1. HfTiN2 [P4/mmm, no. 123]: r2SCAN meta-GGA magnetic moment 0.00 μB/atom
2. NaPrZn7Al [Pmm2, no. 25]: r2SCAN meta-GGA (remark: 4f moments left out) magnetic moment 0.00 μB/atom
3. ScSeS [Cmcm, no. 63]: r²SCAN+rVV10 magnetic moment 0.00 μB/atom
4. LiBa2Ag3Bi4 [P4mm, no. 99]: r2SCAN meta-GGA magnetic moment 0.00 μB/atom
5. RhSb [Pnma, no. 62]: r2SCAN meta-GGA magnetic moment 0.00 μB/atom
6. Fe3Pb [Pmmn, no. 59]: r2SCAN meta-GGA magnetic moment 2.09 μB/atom
7. Li3Mg4Zn2 [P-3m1, no. 164]: r2SCAN meta-GGA magnetic moment 0.00 μB/atom
8. SrFeSbO5 [C2/c, no. 15]: r2SCAN meta-GGA magnetic moment 0.00 μB/atom
9. PbO2 [Pnma]: r2SCAN meta-GGA magnetic moment 0.00 μB/atom
10. MgCdSe2 [I-42d, no. 122]: r2SCAN meta-GGA magnetic moment 0.00 μB/atom
11. MgMnTe2 [P-4m2, no. 115]: r2SCAN meta-GGA magnetic moment 0.00 μB/atom
12. Ag2CdGeSe4 [Pna2_1, no. 33]: HSE06 hybrid DFT magnetic moment 0.00 μB/atom
13. TaMn3Ni12 [Im-3m]: r2SCAN meta-GGA magnetic moment 1.04 μB/atom
14. Na4ZnO3 [Cc]: r²SCAN+U magnetic moment 0.00 μB/atom
15. Y5Te7 [C2/m, no. 12]: r²SCAN+rVV10 magnetic moment 0.00 μB/atom
16. FeCr(PO4)2 [P2_1/m, no. 11]: r²SCAN+U magnetic moment 0.00 μB/atom
17. Sm5Pt2Te2 [Cmce, no. 64]: r2SCAN meta-GGA (remark: 4f moments left out) magnetic moment 0.00 μB/atom
18. ScSi [Pnma, no. 62]: r2SCAN meta-GGA magnetic moment 0.00 μB/atom
19. Mn [Im-3m, no. 229]: r²SCAN+rVV10 magnetic moment 0.00 μB/atom
20. CsGeTaS5 [P-1, no. 2]: r2SCAN meta-GGA magnetic moment 0.00 μB/atom
21. cubic V3Si: DFT (PBEsol) magnetic moment 0.00 μB/atom
22. BiAl2S4 [P4/nnc, no. 126]: HSE06+D3 magnetic moment 0.00 μB/atom
23. AgSbS16F6 [C2/c]: r²SCAN+rVV10 magnetic moment 0.00 μB/atom
24. AgHg12 [Im-3, no. 204]: r2SCAN meta-GGA magnetic moment 0.00 μB/atom